Computed values

Ca2ZnN2 (I4/mmm), Ca and Zn on each other's sites, charge: 0
functional: r2SCAN
remark: ends as another defect, in which an exchanged atom lies far from the site that it was given
formation energy of a close antisite pair: 3.70 eV

K3InP2 (Ibam), In and K on each other's sites, charge: 0
functional: r2SCAN+rVV10
formation energy of a close antisite pair: 1.98 eV

Dy3Ni6Al2 (Im-3m), Al and Ni on each other's sites, charge: 0
functional: r2SCAN
formation energy of a close antisite pair: 1.12 eV

Zn3Ta2O8 (C2/c), Ta and Zn on each other's sites, charge: 0
functional: r2SCAN
remark: ends as another defect, in which an exchanged atom lies far from the site that it was given
formation energy of a close antisite pair: 2.39 eV

CaGa4O7 (C2/c), Ca and Ga on each other's sites, charge: 0
functional: r2SCAN
formation energy of a close antisite pair: 2.67 eV

magnesium orthotellurate (R-3), Mg and Te on each other's sites, charge: 0
functional: r2SCAN
formation energy of a close antisite pair: 5.59 eV

MgSn(BO3)2 (R-3), Mg and Sn on each other's sites, charge: 0
functional: r2SCAN
formation energy of a close antisite pair: 1.79 eV

SnSb2Te4 (R-3m), Sb and Sn on each other's sites, charge: 0
functional: r2SCAN+rVV10
formation energy of a close antisite pair: 0.19 eV

CrB-type calcium monosilicide (Cmcm), Ca and Si on each other's sites, charge: 0
functional: r2SCAN
formation energy of a close antisite pair: 4.61 eV

Ba8ZrTi7O24 (I4mm), Ti and Zr on each other's sites, charge: 0
functional: r2SCAN
formation energy of a close antisite pair: 0.00 eV

Y2Cu2O5 (Pnma), Cu and Y on each other's sites, charge: 0
functional: r2SCAN
remark: ends as another defect, in which an exchanged atom lies far from the site that it was given
formation energy of a close antisite pair: 3.00 eV

Pt2Ge3 (Pnma), Ge and Pt on each other's sites, charge: 0
functional: r2SCAN
formation energy of a close antisite pair: 2.72 eV

sodium bisulfate (P21/c), O and S on each other's sites, charge: 0
functional: r2SCAN
remark: ends as another defect, in which an exchanged atom lies far from the site that it was given
formation energy of a close antisite pair: 7.74 eV

SrAgTeF (P4/nmm), Ag and Sr on each other's sites, charge: 0
functional: r2SCAN
remark: ends as another defect, in which an exchanged atom lies far from the site that it was given
formation energy of a close antisite pair: 3.07 eV

YSi3 (I4/mmm), Si and Y on each other's sites, charge: 0
functional: r2SCAN
remark: ends as another defect, in which an exchanged atom lies far from the site that it was given
formation energy of a close antisite pair: 2.47 eV

Ta4AlC3 (P63/mmc), Al and Ta on each other's sites, charge: 0
functional: r2SCAN
formation energy of a close antisite pair: 2.54 eV

Ti3NiAl2N (Fd-3m), Al and Ni on each other's sites, charge: 0
functional: r2SCAN
formation energy of a close antisite pair: 1.43 eV

V4SiC2 (Cmcm), Si and V on each other's sites, charge: 0
functional: r2SCAN
formation energy of a close antisite pair: 3.54 eV

MgZrZn (P4mm), Mg and Zn on each other's sites, charge: 0
functional: r2SCAN
formation energy of a close antisite pair: 0.50 eV

silicon pyrophosphate (P63/m), O and P on each other's sites, charge: 0
functional: r2SCAN
remark: ends as another defect, in which an exchanged atom lies far from the site that it was given
formation energy of a close antisite pair: 16.24 eV

BaSb2O4 (C2/m), Ba and Sb on each other's sites, charge: 0
functional: r2SCAN+rVV10
formation energy of a close antisite pair: 1.53 eV

alpha-Ta3Ge, Ge and Ta on each other's sites, charge: 0
functional: r2SCAN
formation energy of a close antisite pair: 2.92 eV

Mn3Ni5 (Cmmm), Mn and Ni on each other's sites, charge: 0
functional: r2SCAN
formation energy of a close antisite pair: 0.06 eV

strontium tetraborate (Pmn21), B and Sr on each other's sites, charge: 0
functional: r2SCAN
remark: ends as another defect, in which an exchanged atom lies far from the site that it was given
formation energy of a close antisite pair: 7.59 eV